Relaxed structures from a DFT study of an As vacancy near the interface of Al2O3 on In0.5Ga0.5As(110)

They can include metastable forms and reference structures, such as a clean host or a free molecule. Learned potentials proposed many of the starting structures, and made any amorphous part.

A periodic cell (Al60As53Ga30H4In24O90, charge +1), relaxed in r2SCAN:
261
Lattice="11.849 0 0 0 12.4576 0 0.4713 -0.3127 30.4117" pbc="T T T"
As 1.651 4.127 0.136
As 1.637 8.229 0.171
As 7.366 8.29 0.177
As 1.628 12.43 0.314
As 7.838 4.175 0.453
Ga 3.099 6.183 0.477
Ga 9.088 1.935 0.647
Ga 8.904 6.495 0.682
Ga 8.932 10.071 0.736
Ga 2.734 10.296 0.814
As 7.735 12.314 0.793
Ga 2.755 2.092 0.853
H 8.534 12.334 2.08
In 0.234 4.119 2.351
In 0.285 8.214 2.421
In 6.123 4.152 2.498
In 6.062 8.198 2.458
In 0.171 12.342 2.498
As 10.501 2.021 2.632
As 4.463 2.103 2.605
As 4.442 6.149 2.569
As 10.455 6.193 2.559
As 4.411 10.242 2.601
As 10.452 10.23 2.643
In 5.848 12.383 2.683
Ga 9.016 1.978 4.64
As 1.706 4.082 4.571
As 7.681 4.065 4.61
Ga 3.138 6.117 4.643
Ga 9.049 6.147 4.623
As 1.759 8.183 4.598
As 7.645 8.199 4.574
Ga 9.001 10.272 4.648
As 1.746 12.361 4.617
Ga 3.075 2.018 4.672
Ga 3.083 10.271 4.686
As 7.616 12.361 4.653
In 0.13 8.183 6.64
As 10.388 1.95 6.708
As 4.458 1.968 6.731
In 0.132 4.033 6.666
In 6.079 4.03 6.691
As 4.477 6.094 6.71
As 10.388 6.108 6.703
In 6.071 8.17 6.673
As 4.483 10.255 6.721
As 10.386 10.265 6.691
In 0.14 12.338 6.681
In 6.056 12.349 6.75
Ga 3.09 6.083 8.745
As 1.734 8.164 8.72
Ga 9.028 10.24 8.747
Ga 3.072 1.95 8.782
Ga 9.03 1.931 8.779
As 1.708 4.016 8.781
As 7.671 3.999 8.782
Ga 9.031 6.08 8.773
As 7.675 8.157 8.755
Ga 3.104 10.236 8.765
As 1.735 12.313 8.769
As 7.668 12.318 8.81
In 6.058 3.969 10.844
As 4.487 6.056 10.784
In 6.086 8.124 10.834
In 11.991 8.131 10.79
As 4.503 10.209 10.814
As 10.388 10.213 10.805
In 11.996 12.287 10.848
As 4.439 1.916 10.861
As 10.398 1.911 10.86
In 12.002 3.982 10.903
As 10.394 6.049 10.85
In 6.052 12.325 10.869
Ga 3.134 5.98 12.818
As 1.761 8.073 12.845
Ga 8.949 10.242 12.801
Ga 3.068 1.89 12.918
Ga 9.012 6.003 12.901
As 7.672 8.1 12.928
Ga 3.147 10.134 12.857
As 1.793 12.219 12.916
As 7.642 -0.121 12.958
Ga 9.092 1.948 12.958
As 1.726 3.954 13.017
As 7.617 3.964 12.966
In 11.788 8.116 14.721
As 10.304 10.227 14.809
As 10.418 5.913 14.925
As 4.49 10.087 14.946
In 11.938 12.261 14.884
As 4.619 1.875 14.982
As 10.714 2.092 14.957
As 4.372 6.023 14.964
In 6.08 8.018 15.015
In 6.093 4.035 15.123
In 6.18 12.145 15.139
In 0.644 4.271 15.469
Ga 2.425 6.257 16.536
Ga 9.045 1.531 16.583
Ga 2.785 9.721 16.678
Ga 3.44 1.222 16.92
Ga 8.96 10.094 16.852
As 7.991 3.788 16.99
Ga 9.169 6.044 17.034
As 1.003 8.14 17.029
As 1.804 12.002 16.951
As 7.596 7.964 17.173
As 7.669 12.183 17.322
H 3.526 9.268 18.111
O 3.372 6.508 18.211
H 7.198 3.61 18.266
O 10.329 9.96 18.264
O 10.07 5.747 18.72
O 10.704 0.52 18.851
O 3.539 1.349 18.864
O 5.002 4.058 19.093
Al 11.016 11.33 19.139
O 11.821 3.173 19.21
Al 2.218 -0.024 19.303
Al 3.826 7.928 19.282
Al 3.842 5.313 19.367
O 5.265 9.034 19.534
Al 11.199 4.694 19.55
Al 7.088 8.427 19.64
Al 9.753 9.073 19.724
O 8.088 9.873 19.715
O 0.824 11.061 19.669
Al 11.47 1.652 19.889
Al 4.04 2.695 19.948
O 8.782 7.621 19.863
O 2.768 4.123 20.128
O 6.312 11.598 20.089
O 3.276 11.143 20.167
Al 9.015 5.961 20.33
O 4.571 6.612 20.318
O 2.261 8.29 20.296
O 1.296 1.103 20.357
O 5.945 2.325 20.436
Al 6.236 4.051 20.399
Al 4.955 10.558 20.37
O 7.286 5.452 20.49
O 0.596 5.696 20.498
Al 1.913 10.021 20.517
O 11.277 8.59 20.692
O 10.105 10.845 20.72
Al 6.328 0.701 20.808
O 9.93 4.345 20.755
Al 8.15 11.233 20.773
Al 0.758 7.427 20.956
O 8.079 0.59 21.096
O 6.732 7.993 21.405
Al 1.697 4.603 21.453
Al 5.892 6.406 21.524
O 10.713 1.404 21.608
O 3.557 2.236 21.659
Al 1.901 1.789 21.834
O 5.369 4.586 21.858
Al 11.203 10.065 21.958
O 5.191 0.433 22.075
O 1.22 10.002 22.142
O 5.025 10.191 22.13
Al 9.022 1.568 22.184
O 9.543 6.289 22.162
O 1.042 3.222 22.411
O 7.795 10.552 22.41
Al 9.816 4.54 22.483
Al 6.524 9.283 22.575
O 8.584 3.225 22.741
O 2.587 5.467 22.698
O 0.534 7.154 22.753
O 1.396 0.568 23.017
Al 11.443 0.561 23.028
Al 4.791 1.996 23.015
O 5.123 6.684 23.083
Al 10.594 7.34 23.116
O 10.435 9.054 23.201
Al 4.746 11.617 23.249
Al 4.319 5.091 23.322
O 11.052 11.376 23.261
O 8.941 0.56 23.665
O 11.047 4.517 23.74
Al 1.971 9.714 23.723
O 2.873 8.219 23.83
O 6.376 1.968 23.941
Al 1.951 6.665 23.918
Al 7.959 11.503 23.949
O 4.255 3.47 24.022
O 3.253 10.887 24.149
O 4.032 0.773 24.161
Al 7.469 3.316 24.217
O 6.18 8.744 24.192
O 6.244 11.725 24.186
O 11.134 1.686 24.338
Al 0.401 3.112 24.268
Al 4.529 7.712 24.378
Al 2.3 0.682 24.536
Al 10.729 10.19 24.603
O 6.81 4.797 24.712
O 10.187 6.903 24.758
O 2.027 2.366 24.933
O 3.619 6.07 24.894
O 0.705 9.81 24.913
O 8.886 10.425 24.969
Al 9.47 1.369 25.224
Al 5.942 0.662 25.323
Al 11.227 5.45 25.311
O 8.76 2.995 25.4
O 0.931 6.457 25.416
Al 3.683 2.88 25.576
O 12.066 3.927 25.85
O 7.708 0.518 25.948
Al 6.548 8.56 25.92
Al 3.332 11.096 25.968
O 2.071 -0.119 26.063
O 7.526 7.07 26.119
O 4.804 8.256 26.105
Al 6.826 5.387 26.344
Al 9.271 7.118 26.255
O 4.939 11.578 26.308
O 4.977 1.871 26.352
O 10.778 10.382 26.388
Al 3.777 5.687 26.643
O 2.984 4.067 26.737
O 10.172 5.695 26.811
O 2.524 9.79 26.834
Al 0.657 10.018 26.779
Al 8.988 10.182 26.792
O 10.082 1.48 26.869
O 7.136 9.894 26.911
O 5.355 5.549 27.138
Al 8.978 3.136 27.188
Al 1.31 3.735 27.24
Al 1.187 6.888 27.167
O 2.902 7.039 27.433
O 9.437 8.466 27.358
O 7.718 4.387 27.528
Al 3.738 8.637 27.512
O 12.15 8.347 27.593
Al 7.93 0.412 27.721
Al 5.767 10.814 27.692
O 0.946 2.035 27.799
Al 1.766 0.381 27.851
O 0.744 5.332 27.957
O 0.5 11.527 27.966
O 9.08 11.538 27.993
Al 4.954 1.293 28.107
Al 11.089 1.909 28.232
O 6.287 -0.042 28.295
O 3.397 0.616 28.291
O 8.037 2.057 28.279
O 10.411 3.559 28.332
Al 10.865 5.264 28.389
O 4.747 9.656 28.466
Al 10.683 8.325 28.662
Al 10.729 11.541 28.804
Al 6.953 3.382 28.892
O 5.425 2.647 29.05
O 10.535 6.669 29.381
O 10.707 0.773 29.505
O 10.604 9.883 29.524
H 4.647 5.881 29.75

A periodic cell (Al60As53Ga30H4In24O90, net moment 1 μB), relaxed in r2SCAN:
261
Lattice="11.849 0 0 0 12.4576 0 0.4713 -0.3127 30.4117" pbc="T T T"
As 1.648 4.104 0.156
As 1.645 8.205 0.182
As 7.38 8.284 0.189
As 1.629 12.396 0.322
As 7.848 4.173 0.461
Ga 3.106 6.154 0.49
Ga 9.103 1.936 0.651
Ga 8.92 6.492 0.693
Ga 8.944 10.074 0.738
Ga 2.74 10.269 0.835
As 7.745 12.312 0.797
Ga 2.751 2.061 0.86
H 8.541 12.332 2.086
In 0.247 4.095 2.38
In 0.298 8.191 2.437
In 6.133 4.126 2.512
In 6.076 8.172 2.475
In 0.183 12.315 2.515
As 10.511 1.997 2.64
As 4.468 2.076 2.604
As 4.452 6.123 2.581
As 10.466 6.171 2.572
As 4.423 10.215 2.615
As 10.46 10.206 2.648
In 5.859 12.359 2.698
As 1.716 4.047 4.599
As 7.691 4.028 4.623
Ga 9.061 6.111 4.644
As 1.77 8.148 4.614
As 7.654 8.161 4.593
As 1.756 12.325 4.632
Ga 9.029 1.941 4.655
Ga 3.088 1.983 4.683
Ga 3.15 6.081 4.662
Ga 3.097 10.235 4.706
Ga 9.012 10.234 4.659
As 7.626 12.324 4.666
As 4.467 1.923 6.737
As 10.401 1.903 6.719
In 0.146 3.988 6.708
In 6.091 3.985 6.713
As 4.483 6.047 6.729
As 10.399 6.062 6.724
In 0.144 8.137 6.665
In 6.083 8.121 6.701
As 4.495 10.209 6.738
As 10.397 10.218 6.698
In 0.154 12.29 6.705
In 6.068 12.304 6.772
As 1.742 8.107 8.744
Ga 3.086 1.893 8.797
Ga 9.047 1.876 8.799
As 7.684 3.944 8.797
As 1.712 3.956 8.827
Ga 3.096 6.022 8.771
Ga 9.045 6.022 8.807
As 7.686 8.1 8.779
Ga 3.119 10.177 8.793
Ga 9.041 10.185 8.761
As 1.747 12.255 8.788
As 7.681 12.262 8.824
As 4.492 5.981 10.802
In 11.995 8.069 10.821
As 4.514 10.136 10.84
As 10.393 10.153 10.813
As 4.46 1.843 10.851
As 10.406 1.843 10.875
In 6.075 3.9 10.869
As 10.406 5.981 10.887
In 6.097 8.043 10.867
In 12.013 12.223 10.88
In 6.069 12.252 10.894
In 12.014 3.912 10.978
Ga 3.131 5.914 12.841
Ga 8.93 10.163 12.802
Ga 3.14 1.83 12.941
As 1.769 8.011 12.867
Ga 3.132 10.092 12.88
As 1.79 12.174 12.942
Ga 9.082 1.855 12.97
As 7.634 3.891 12.983
Ga 9.073 5.902 12.986
As 7.696 8.001 12.951
As 7.624 12.255 12.996
As 1.757 3.873 13.079
In 11.782 7.976 14.741
As 10.302 10.097 14.78
As 10.709 2.007 14.928
In 11.892 12.153 14.908
As 4.541 1.768 15.026
As 10.55 5.699 14.991
As 4.401 5.957 14.962
In 6.083 7.972 15.026
As 4.486 10.036 14.961
In 6.048 3.882 15.103
In 6.121 12.121 15.186
In 0.936 3.944 15.685
Ga 2.477 6.342 16.511
Ga 9.047 1.48 16.565
Ga 2.753 9.792 16.687
Ga 2.796 1.782 16.777
Ga 8.962 10.052 16.82
As 1.752 12.045 16.921
As 7.972 3.727 16.984
Ga 9.18 5.981 17.008
As 0.994 8.159 17.046
As 7.611 7.918 17.169
As 7.682 12.128 17.308
H 3.481 9.323 18.136
O 3.411 6.57 18.193
O 10.328 9.965 18.244
H 7.207 3.528 18.276
O 10.052 5.747 18.72
O 10.664 0.549 18.847
O 3.414 1.453 18.84
O 4.986 4.104 19.081
Al 11.028 11.356 19.079
O 11.82 3.196 19.226
Al 2.241 0.062 19.251
Al 3.829 7.978 19.276
Al 3.837 5.365 19.356
O 5.275 9.069 19.516
Al 11.19 4.715 19.558
Al 7.093 8.442 19.621
Al 9.751 9.107 19.714
O 8.08 9.894 19.7
O 0.811 11.08 19.654
Al 11.451 1.667 19.883
Al 3.999 2.733 19.906
O 8.79 7.648 19.866
O 2.755 4.186 20.12
O 3.28 11.198 20.141
O 6.314 11.634 20.075
Al 9.007 5.983 20.315
O 4.558 6.654 20.327
O 2.264 8.331 20.298
Al 4.953 10.598 20.338
O 1.255 1.098 20.37
O 5.928 2.357 20.414
Al 6.218 4.079 20.377
O 7.276 5.478 20.48
O 0.579 5.732 20.503
Al 1.921 10.074 20.491
O 11.271 8.616 20.69
O 10.098 10.873 20.69
Al 8.15 11.269 20.74
Al 6.32 0.739 20.785
O 9.92 4.367 20.76
Al 0.759 7.468 20.944
O 8.069 0.627 21.088
Al 1.688 4.639 21.448
O 6.729 8.018 21.392
Al 5.889 6.433 21.512
O 10.697 1.443 21.606
O 3.543 2.283 21.646
Al 1.891 1.817 21.812
O 5.367 4.614 21.853
Al 11.206 10.106 21.927
O 5.188 0.473 22.061
O 1.224 10.044 22.123
O 5.022 10.228 22.105
Al 9.008 1.603 22.175
O 9.534 6.32 22.16
O 1.039 3.253 22.409
O 7.792 10.586 22.386
Al 9.804 4.574 22.481
Al 6.52 9.317 22.548
O 8.575 3.258 22.744
O 2.58 5.498 22.698
O 0.536 7.193 22.747
O 1.394 0.609 23.016
Al 11.441 0.599 23.011
Al 4.783 2.036 22.992
O 5.127 6.71 23.078
Al 10.592 7.38 23.095
O 10.44 9.094 23.183
O 11.049 11.415 23.241
Al 4.747 11.652 23.224
Al 4.312 5.123 23.307
O 8.93 0.593 23.658
O 11.041 4.549 23.733
Al 1.972 9.749 23.698
O 2.873 8.253 23.82
O 6.367 2.004 23.934
Al 1.948 6.702 23.908
Al 7.956 11.53 23.921
O 4.252 3.505 24.015
O 4.032 0.81 24.15
O 3.258 10.918 24.13
Al 7.463 3.347 24.213
O 6.181 8.781 24.171
O 6.242 11.758 24.172
O 11.13 1.717 24.331
Al 0.397 3.144 24.252
Al 4.53 7.744 24.363
Al 2.301 0.721 24.525
Al 10.732 10.227 24.58
O 6.81 4.827 24.72
O 10.193 6.944 24.745
O 2.025 2.399 24.938
O 3.619 6.105 24.888
O 0.711 9.849 24.896
O 8.886 10.462 24.953
Al 9.467 1.4 25.213
Al 5.939 0.698 25.304
Al 11.228 5.487 25.295
O 8.755 3.024 25.397
O 0.933 6.49 25.411
Al 3.684 2.911 25.565
O 12.064 3.961 25.835
O 7.698 0.553 25.945
Al 6.551 8.594 25.897
Al 3.334 11.12 25.944
O 2.078 -0.089 26.05
O 7.529 7.104 26.108
O 4.808 8.292 26.088
Al 9.275 7.153 26.239
O 4.971 1.898 26.346
Al 6.829 5.421 26.348
O 4.935 11.606 26.3
O 10.78 10.409 26.37
Al 3.782 5.72 26.633
O 2.99 4.1 26.73
O 10.174 5.73 26.797
O 2.526 9.819 26.82
Al 0.659 10.046 26.761
Al 8.991 10.214 26.774
O 10.081 1.506 26.86
O 7.138 9.925 26.895
O 5.357 5.595 27.14
Al 8.976 3.161 27.181
Al 1.313 3.761 27.216
Al 1.191 6.915 27.161
O 9.44 8.497 27.347
O 2.906 7.071 27.426
O 7.719 4.415 27.532
Al 3.743 8.668 27.495
O 12.154 8.376 27.584
Al 7.926 0.437 27.713
Al 5.767 10.841 27.679
Al 1.767 0.41 27.826
O 0.945 2.064 27.784
O 0.75 5.354 27.947
O 0.5 11.557 27.95
O 9.082 11.565 27.982
Al 4.95 1.319 28.099
Al 11.088 1.937 28.222
O 6.285 -0.018 28.29
O 3.388 0.653 28.298
O 8.042 2.079 28.277
O 10.412 3.588 28.319
Al 10.869 5.291 28.373
O 4.753 9.679 28.454
Al 10.685 8.349 28.651
Al 10.732 11.565 28.795
Al 6.96 3.402 28.895
O 5.43 2.672 29.04
O 10.542 6.693 29.369
O 10.714 0.797 29.496
O 10.608 9.906 29.515
H 4.648 5.849 29.759

A periodic cell (Al60As53Ga30H4In24O90, charge +1), relaxed in r2SCAN:
261
Lattice="11.849 0 0 0 12.4576 0 0.4713 -0.3127 30.4117" pbc="T T T"
As 1.645 4.092 0.147
As 1.639 8.189 0.181
As 7.37 8.283 0.187
As 1.622 12.379 0.32
As 7.844 4.173 0.463
Ga 3.101 6.14 0.486
Ga 9.095 1.937 0.647
Ga 8.91 6.495 0.698
Ga 8.932 10.076 0.737
Ga 2.735 10.254 0.829
As 7.737 12.312 0.793
Ga 2.739 2.045 0.853
H 8.532 12.331 2.082
In 0.236 4.08 2.365
In 0.289 8.175 2.43
In 6.125 4.107 2.505
In 6.068 8.154 2.469
In 0.173 12.297 2.507
As 10.505 1.981 2.636
As 4.461 2.057 2.597
As 4.447 6.104 2.577
As 10.46 6.157 2.573
As 4.416 10.194 2.613
As 10.451 10.189 2.647
In 5.848 12.339 2.685
Ga 9.02 1.913 4.641
As 1.711 4.021 4.584
As 7.684 3.999 4.618
Ga 9.052 6.082 4.638
As 1.763 8.122 4.607
As 7.648 8.133 4.589
As 1.751 12.299 4.623
Ga 3.081 1.956 4.671
Ga 3.142 6.055 4.651
Ga 3.088 10.208 4.698
Ga 9.004 10.208 4.652
As 7.619 12.296 4.654
In 0.133 8.1 6.648
As 4.465 1.886 6.727
As 10.396 1.865 6.705
In 6.085 3.948 6.701
In 0.137 3.951 6.68
As 4.479 6.011 6.72
As 10.392 6.024 6.722
In 6.076 8.085 6.688
As 4.489 10.171 6.732
As 10.391 10.182 6.694
In 0.149 12.253 6.689
In 6.061 12.265 6.753
Ga 3.087 5.977 8.749
As 1.734 8.06 8.73
Ga 9.035 10.143 8.749
Ga 3.085 1.847 8.78
Ga 9.04 1.831 8.771
As 1.711 3.907 8.798
As 7.679 3.9 8.792
Ga 9.036 5.979 8.797
As 7.683 8.056 8.773
Ga 3.113 10.125 8.778
As 1.749 12.207 8.774
As 7.676 12.218 8.809
As 4.462 1.79 10.843
As 10.399 1.788 10.849
As 4.484 5.925 10.789
In 11.986 8.022 10.797
As 4.515 10.069 10.829
As 10.388 10.105 10.809
In 6.072 3.85 10.857
In 12.007 3.858 10.926
As 10.407 5.928 10.886
In 6.103 7.978 10.859
In 6.055 12.187 10.861
In 12.011 12.171 10.854
Ga 3.105 5.879 12.805
As 1.773 7.974 12.846
Ga 8.93 10.091 12.795
Ga 3.146 1.795 12.926
Ga 9.019 1.763 12.894
As 7.72 7.917 12.948
Ga 3.148 10.052 12.867
As 1.801 12.129 12.919
As 1.744 3.829 13.038
As 7.63 3.83 12.988
Ga 9.113 5.809 12.997
As 7.592 12.171 12.977
In 11.827 7.891 14.735
As 10.293 9.975 14.783
As 10.589 1.79 14.863
As 4.471 5.895 14.889
In 11.894 12.01 14.852
As 4.513 1.748 15.048
In 6.131 7.96 15.024
As 4.498 10.007 14.96
As 10.593 5.618 15.056
In 6.115 3.784 15.154
In 6.116 12.101 15.179
In 0.686 3.565 15.513
Ga 2.852 6.737 16.442
Ga 9.048 1.389 16.647
Ga 2.791 9.874 16.718
Ga 2.75 1.816 16.765
Ga 8.969 10.006 16.833
As 1.706 12.077 16.911
As 8.025 3.664 17.042
As 1.058 8.13 17.041
Ga 9.193 5.95 17.052
As 7.612 7.88 17.199
As 7.649 12.049 17.316
O 3.576 6.678 18.185
H 3.48 9.418 18.174
O 10.345 9.966 18.248
H 7.229 3.465 18.315
O 10.065 5.774 18.748
O 10.658 0.572 18.824
O 3.355 1.537 18.78
O 5.008 4.158 19.078
Al 11.029 11.376 19.078
Al 2.224 0.097 19.245
O 11.806 3.218 19.21
Al 3.877 5.43 19.364
Al 3.869 8.041 19.352
O 5.297 9.123 19.536
Al 11.2 4.738 19.586
O 0.823 11.111 19.635
Al 7.109 8.469 19.655
Al 9.763 9.132 19.734
O 8.093 9.922 19.71
Al 11.437 1.693 19.88
Al 3.991 2.783 19.881
O 8.801 7.675 19.886
O 2.767 4.254 20.095
O 3.284 11.253 20.139
O 6.328 11.676 20.081
Al 9.016 6.01 20.347
O 2.278 8.374 20.307
O 1.244 1.128 20.362
O 5.915 2.382 20.383
Al 6.224 4.104 20.392
O 4.552 6.699 20.389
Al 4.961 10.656 20.354
O 7.283 5.506 20.498
O 0.591 5.765 20.512
Al 1.927 10.119 20.502
O 11.288 8.648 20.693
O 10.112 10.902 20.689
Al 6.326 0.778 20.799
O 9.93 4.39 20.782
Al 8.152 11.301 20.751
Al 0.771 7.499 20.968
O 8.075 0.666 21.088
O 6.735 8.048 21.415
Al 1.711 4.674 21.452
Al 5.906 6.455 21.549
O 10.695 1.465 21.601
O 3.536 2.317 21.616
Al 1.884 1.846 21.808
O 5.374 4.633 21.866
Al 11.209 10.133 21.941
O 5.177 0.505 22.054
O 1.227 10.079 22.127
O 5.019 10.264 22.11
Al 9.011 1.636 22.186
O 9.539 6.345 22.177
O 1.045 3.288 22.4
O 7.793 10.622 22.393
Al 9.808 4.598 22.504
Al 6.519 9.356 22.566
O 2.595 5.532 22.703
O 8.572 3.287 22.752
O 0.542 7.222 22.762
O 1.388 0.635 23.009
Al 11.436 0.624 23.014
Al 4.769 2.065 22.99
O 5.151 6.726 23.113
Al 10.598 7.403 23.116
O 10.437 9.117 23.184
O 11.047 11.439 23.248
Al 4.736 11.687 23.232
Al 4.321 5.147 23.331
O 8.934 0.62 23.661
O 11.05 4.577 23.746
Al 1.972 9.77 23.708
O 2.879 8.277 23.823
O 6.358 2.027 23.928
Al 1.956 6.723 23.927
Al 7.953 11.563 23.939
O 4.237 3.523 24.015
O 4.018 0.834 24.137
O 3.252 10.943 24.135
Al 7.453 3.368 24.222
O 6.174 8.818 24.184
O 6.236 11.788 24.169
O 11.127 1.748 24.326
Al 0.4 3.171 24.263
Al 4.532 7.77 24.379
Al 2.291 0.74 24.524
Al 10.726 10.248 24.589
O 6.79 4.843 24.728
O 10.197 6.968 24.761
O 2.018 2.419 24.935
O 3.615 6.127 24.901
O 0.705 9.867 24.899
O 8.882 10.483 24.959
Al 9.468 1.428 25.216
Al 5.936 0.72 25.309
Al 11.232 5.509 25.314
O 8.75 3.049 25.401
O 0.936 6.513 25.424
Al 3.674 2.931 25.57
O 12.066 3.982 25.848
O 7.698 0.57 25.939
Al 6.551 8.616 25.908
Al 3.33 11.143 25.951
O 2.074 -0.066 26.051
O 7.526 7.123 26.108
O 4.809 8.31 26.102
O 4.962 1.916 26.343
Al 9.272 7.171 26.253
O 4.933 11.628 26.299
Al 6.822 5.442 26.355
O 10.776 10.423 26.375
Al 3.778 5.739 26.648
O 2.985 4.118 26.737
O 10.172 5.747 26.808
O 2.523 9.838 26.822
Al 0.654 10.062 26.767
Al 8.988 10.232 26.783
O 10.08 1.529 26.861
O 7.135 9.948 26.904
Al 8.974 3.186 27.187
Al 1.31 3.781 27.235
O 5.354 5.615 27.151
Al 1.19 6.936 27.178
O 2.905 7.092 27.437
O 9.434 8.516 27.358
O 7.717 4.438 27.537
Al 3.74 8.69 27.504
O 12.15 8.396 27.594
Al 7.923 0.457 27.711
Al 5.762 10.864 27.684
Al 1.762 0.428 27.829
O 0.94 2.079 27.788
O 0.747 5.375 27.961
O 0.495 11.576 27.953
O 9.08 11.586 27.984
Al 4.944 1.339 28.1
Al 11.084 1.955 28.227
O 6.281 0.006 28.288
O 3.383 0.669 28.303
O 8.036 2.1 28.272
O 10.409 3.606 28.328
Al 10.866 5.309 28.385
O 4.746 9.706 28.462
Al 10.681 8.366 28.66
Al 10.728 11.581 28.801
Al 6.954 3.421 28.894
O 5.422 2.694 29.037
O 10.537 6.709 29.38
O 10.707 0.813 29.5
O 10.602 9.923 29.523
H 4.646 5.838 29.759
